Computed values

Rh2Si (#62), substitutional O (O_Rh) in the off-centre configuration, Rh site, Wyckoff 4c, nearest neighbor Si, dNN = 2.39 Å by DFT-r2SCAN (remark: not checked against measurements) → relative formation energy of O (most stable site = 0) under extreme Rh-rich conditions, at which a native defect forms at no energy cost 1.01 eV, relative formation energy of O (most stable site = 0) under extreme Si-rich conditions, at which a native defect forms at no energy cost 0.00 eV, ΔEf relative to the most stable O site (midpoint chemical potentials) 0.00 eV
VSi2 (#180), substitutional O (O_Si) in the off-centre configuration by DFT-r2SCAN (remark: not checked against measurements) → relative formation energy of O (most stable site = 0) under extreme V-rich conditions, at which a native defect forms at no energy cost 0.00 eV, relative formation energy of O (most stable site = 0) under extreme Si-rich conditions, at which a native defect forms at no energy cost 3.05 eV, ΔEf relative to the most stable O site (midpoint chemical potentials) 0.42 eV
Al3V (#139), interstitial O, D0_22 structure by RPBE (remark: not checked against measurements) → relative formation energy of O (most stable site = 0) under extreme Al-rich conditions, at which a native defect forms at no energy cost 1.64 eV, relative formation energy of O (most stable site = 0) under extreme V-rich conditions, at which a native defect forms at no energy cost 0.00 eV, ΔEf relative to the most stable O site (midpoint chemical potentials) 0.60 eV
RhAl (Pm-3m), interstitial O by DFT-PBEsol (remark: not checked against measurements) → relative formation energy of O (most stable site = 0) under extreme Rh-rich conditions, at which a native defect forms at no energy cost 0.60 eV, relative formation energy of O (most stable site = 0) under extreme Al-rich conditions, at which a native defect forms at no energy cost 2.43 eV, ΔEf relative to the most stable O site (midpoint chemical potentials) 1.51 eV